DFT results

We ran r²SCAN+rVV10 on the band of the antisymmetric C-H stretch of CH3 bonded to Si (6 modes per cell) at the reacting site after the step Si-H* + SiMe3(NMe2) → Si-SiMe3* + HNMe2 on hydrogen-terminated silicon (110) with one hydrogen atom on every surface atom (1.3 nm² supercell) (remark: the product may have lower forms) and found that its intensity-weighted centroid of the harmonic frequencies is 3097 cm⁻¹, its band position with Morse anharmonic correction is 2970 cm⁻¹ and its harmonic wavenumber after deuteration (H → D) is 2289 cm⁻¹.